HISS predicts that H_i near the Al₂O₃/4H-SiC(0001) interface (0.4 Å into the amorphous Al2O3 from interface 2, the C face, (000-1), of 4H-SiC against Al2O3, bonded to 1 C at charge +1, bonded to 1 C at charge -1, Fermi level at the VBM of 4H-SiC, against H2 molecules) (remark: one site in one model; the H stays a proton, with its electrons on the stack's own atoms; not checked against measurements) has a ΔEf, charge state 0 of 1.03 eV.

PW6B95-D3(BJ)//ωB97X-D3(BJ) predicts that the gas-phase oxidative addition RhCl(CO) + SiHCl3 → RhH(SiCl3)Cl(CO) (remark: the same calculation in ωB97M-V missed its lab check on activation energies) has a TS enthalpy at 298 K vs. separated reactants (triplet path, step 2 of 2) of 52.4 kJ/mol.

PBEsol on HSE06 geometries gives a Ni-for-B substitution (Ni_B) in zinc-blende boron nitride (charge 0, spin 3/2, about Td symmetry, nucleus: B with 4 N at 1.56 to 1.57 Å, 4.44 Å from the atom with the most spin, mean of 12 alike) an isotropic ¹¹B hyperfine coupling constant of -0.27 MHz, a dipolar hyperfine coupling T of ¹¹B (A∥ = a_iso + 2T) of 0.29 MHz, a boron-11 quadrupole coupling constant (QCC) of -0.08 MHz and a ∫(ρ↑ − ρ↓) dV over the atom's Voronoi cell of 0.000 electrons.

PBE0-D3(BJ)//ωB97X-D3(BJ) gives the product complex of the gas-phase protolysis Si(OCH3)2(OH)2 + H2O → Si(OCH3)(OH)3 + CH3OH (singlet) (remark: not checked against measurements) a ΔH_298 with respect to the isolated reactants of -32.6 kJ/mol.

DD-r2SCAN predicts that W in an interstitial position (Wᵢ) in α-aluminium oxide in R3̄c, no. 167 (μ_tot(q = +3) = 1 μB, μ_tot(q = +2) = 2 μB, q = +3 in a metastable atomic configuration) (remark: one charge is never the lowest (negative U); the same atoms are lower as another defect; such values missed their lab check) has an emission FWHM at 0 K for electron capture in charge state +3 of 0.78 eV and a photoluminescence linewidth at 0 K for recombination of a valence-band hole with the defect in charge state +2 of 0.77 eV.

CCSD(T)//ωB97X-D3(BJ) predicts that neutral loss of CO on electron ionization of gaseous HfF₄(CO) (products: HfF₄⁺ + CO + 2 e⁻) (remark: not checked against measurements) has a thermochemical threshold at 0 K of 14.63 eV.

r2SCAN gives an O atom (bonded to 4 Zn; 3.74 Å from the defect) at an O vacancy (charge +2; the missing O was bonded to 4 Zn; nearest metals Zn at 1.6 Å, Zn at 1.9 Å, Zn at 2.2 Å, Zn at 2.5 Å and Zn at 3.1 Å) in gallium zinc oxide (amorphous, 1 Ga per 5 Zn) (remark: such values missed their lab check; a learned potential made the glass; includes a lasting rearrangement of the glass; the sign means little, as η is near 1) a C_Q(¹⁷O) of -1.42 MHz and an asymmetry parameter η of the electric field gradient tensor of 0.98.

PBEsol gives an isolated Cr adatom at the A-type step (square microfacet) of Ag(111) a step-foot site energy referenced to the terrace of -0.645 eV.

G0W0@ωB97X-D3(BJ)//ωB97X-D3(BJ) gives gaseous Zn(MeCp)2 (name: bis(methylcyclopentadienyl)zinc) (remark: not checked against measurements) an EB of occupied level 26 (numbered from the HOMO, degenerate levels grouped) of 22.5 eV, an EB of occupied level 27 (numbered from the HOMO, degenerate levels grouped) of 23.6 eV, an EB of occupied level 28 (numbered from the HOMO, degenerate levels grouped) of 26.0 eV and an EB of occupied level 29 (numbered from the HOMO, degenerate levels grouped) of 27.0 eV.

rev-vdW-DF2 predicts that solid Pd(C7H5O2)2 (C7H5O2 has SMILES O=c1cccccc1[O-]) (4 formula units per primitive cell of the P21/c molecular crystal) has a calculated density of 1.948 g/cm^3, a length of the unique-axis lattice vector of 10.851 Å and a wavenumber of the lowest-lying optical phonon at the Brillouin zone center of 27 cm-1.

PBEsol on HSE06 geometries predicts that Cd on Ge's site in rutile GeO2 in P42/mnm (charge -1, spin 1/2, about D2h symmetry) has a net unpaired spin on all cadmium atoms combined of 0.18 electrons, a net unpaired spin on all germanium atoms combined of -0.01 electrons and a net unpaired spin on all oxygen atoms combined of 0.83 electrons.

PBEsol predicts that Au in an interstitial position (Auᵢ) in zinc-blende Ge₀.₅Si₀.₅ (ordered cell, defect charge +1) (remark: rough, as an atom is too loosely held to be harmonic) has a k_stretch(Au–Si) for the 3 nearest Si atoms of 5.5 eV/Å² and a k_stretch(Au–Ge) for the 3 nearest Ge atoms of 5.2 eV/Å².